Calculated properties

PBEsol+D3 run on KSbO3 (R-3) finished: formation energy = -1.65 eV per atom
PET-OMat-S (machine-learned potential) run on ZrTi2V2N5 (Immm) finished: formation energy = -1.44 eV per atom
PBEsol run on Sn4MgCd3O8, 2D sheet finished: formation energy = -1.13 eV per atom
PET-OMat-S (machine-learned potential) run on SnCrTe3, 2D sheet finished: formation energy = -0.15 eV per atom
MACE-MPA-0 (machine-learned potential) run on GaAlPSb (No. 160) finished: formation energy = -0.25 eV per atom
MACE-MPA-0 (machine-learned potential) run on Ga2AsBi (No. 160) finished: formation energy = -0.11 eV per atom
PBEsol run on InGaNAs (No. 156) finished: formation energy = -0.11 eV per atom
LDA run on 3R-MoS2 (remark: doubtful: it includes the strain energy of another functional's geometry) finished: formation energy = -1.09 eV per atom [measured: MoS2 (molybdenite, C7, P63/mmc): formation enthalpy -276.1 kJ/mol (298.15 K)]
SevenNet-0 (machine-learned potential) run on Pt6Si2Ge (No. 174) finished: formation energy = -0.54 eV per atom
PBEsol run on SnGe2O6 (No. 5) finished: formation energy = -1.60 eV per atom
PBE+D3(BJ) run on ordered In0.5Ga0.5Se (No. 156), 2D sheet, 1-layer finished: formation energy = -0.44 eV per atom
LDA run on HfSnS4 (No. 12) (remark: doubtful: it includes the strain energy of another functional's geometry) finished: formation energy = -1.04 eV per atom